harmonic transition-state theory on RPBE//rev-vdW-DF2 predicts that the reaction AlH3(N(CH3)3)* → AlH2(N(CH3)3)* + H* on Ir(111) precovered with 3.1 acac per nm² (1.61 nm² cell, acac: acetylacetonate) (remark: a bond is so stretched that an adsorbate may be little more than its pieces; the layer rearranges into a higher form than its reference, and a lower one may exist; an adsorbed state may be short-lived; it may split as it lands; the layer has a lower arrangement that the search missed; the search may have missed a lower arrangement of the layer; may be too fast, as any rise to the separated fragments isn't counted) has a log₁₀ of the forward rate constant kf (s⁻¹) at 200 °C of 11.2, a log₁₀ of the forward rate constant kf (s⁻¹) at 300 °C of 11.6 and a log₁₀ of the forward rate constant kf (s⁻¹) at 400 °C of 11.9.
harmonic transition-state theory on r2SCAN+rVV10//rev-vdW-DF2 gives the reaction Ru(CH3)Cp(CO)2* → Ru(CH2)Cp(CO)2* + H* on Ru(0001) precovered with 10.1 O per nm² (1.59 nm² cell) (remark: the same calculation in rev-vdW-DF2 missed its lab check on clean surfaces' barriers; may be too fast, as any rise to the separated fragments isn't counted) a log₁₀ of the forward rate constant kf (s⁻¹) at 200 °C of -3.0, a log₁₀ of the forward rate constant kf (s⁻¹) at 300 °C of 0.1 and a log₁₀ of the forward rate constant kf (s⁻¹) at 400 °C of 2.4.
harmonic transition-state theory on optB88-vdW//rev-vdW-DF2 gives dissociation of adsorbed O2 into 2 adsorbed O on Rh(211) precovered with 1.7 hexafluoroacetylacetonate per nm² (1.78 nm² cell, hfac: hexafluoroacetylacetonate) (remark: the same calculation in rev-vdW-DF2 missed its lab check on clean surfaces' barriers; the layer has a lower arrangement that the search missed; the search may have missed a lower arrangement of the layer) a log₁₀ of the forward rate constant kf (s⁻¹) at 200 °C of 11.0, a log₁₀ of the forward rate constant kf (s⁻¹) at 300 °C of 11.4, a log₁₀ of the forward rate constant kf (s⁻¹) at 400 °C of 11.7 and a log10 of the backward rate constant in site⁻¹ s⁻¹ at 300 °C and unit coverages of -11.3.